Calculated properties

Compound & Symmetry & Method & Atomic volume [Å^3/atom] \\
\hline
monoclinic CuPdP$_2$O$_7$ & C2 & DFT-r2SCAN & 12 \\